BeO6Ta2 in P321 | r2SCAN meta-GGA | volume 10.8 Å³ per atom